[LAK on r2SCAN geometries] InGaZnO4 in the amorphous state, In atom (bonded to 4 O and 1 H; to 6 O without the defect; 1.91 Å from the defect) at an O vacancy holding one H (charge -1; as H on metal; the missing O was bonded to 3 In and 1 Zn; nearest metals In at 2.1 Å, Zn at 2.3 Å, In at 2.5 Å, In at 2.8 Å and Ga at 3.0 Å) (remark: such values missed their lab check, which had only other elements; a learned potential made the glass; it may ionize in a larger cell; metals trap two of the electrons, and in HSE06 such forms are almost never as stable as charge +1; includes a lasting rearrangement of the glass; the sign means little, as η is near 1): ¹¹⁵In C_Q = -247 MHz